transition-state theory with Eckart tunneling on ωB97M-V//ωB97X-D3(BJ) run on vapor-phase conversion of NbCl5 and GeH4 into NbHCl4 and GeH3Cl by exchange of ligands (remark: not checked against measurements) finished: log10 of the reaction efficiency k/k_coll at 100 °C in the high-pressure limit = -15.8, log10 of the reaction efficiency k/k_coll at 200 °C in the high-pressure limit = -13.2, log10 of the reaction efficiency k/k_coll at 300 °C in the high-pressure limit = -11.5, log10 of the reaction efficiency k/k_coll at 400 °C in the high-pressure limit = -10.3
transition-state theory with Eckart tunneling on ωB97M-V//ωB97X-D3(BJ) run on the gas-phase reaction Mo(N(CH3)2)4 + Si(NH2)4 → Mo(NHSi(NH2)3)(N(CH3)2)3 + HN(CH3)2, second reactant: a molecular model of an amino group; surface modeled: silicon nitride (remark: not checked against measurements; another of the model's groups binds in the highest saddle, which may lie too low) finished: log10 of the reaction efficiency k/k_coll at 100 °C in the high-pressure limit = -10.6, log10 of the reaction efficiency k/k_coll at 200 °C in the high-pressure limit = -9.8, log10 of the reaction efficiency k/k_coll at 300 °C in the high-pressure limit = -9.3, log10 of the reaction efficiency k/k_coll at 400 °C in the high-pressure limit = -8.8
transition-state theory with Eckart tunneling on ωB97M-V//ωB97X-D3(BJ) run on the gas-phase abstraction Ir(EtCp)(CO)2 + OH → Ir(cyclo[C(CH2CH2)CHCHCHCH])(CO)2 + H2O (remark: not checked against measurements) finished: log10 of the reaction efficiency k/k_coll at 100 °C in the high-pressure limit = -3.7, log10 of the reaction efficiency k/k_coll at 200 °C in the high-pressure limit = -3.9, log10 of the reaction efficiency k/k_coll at 300 °C in the high-pressure limit = -3.9, log10 of the reaction efficiency k/k_coll at 400 °C in the high-pressure limit = -3.9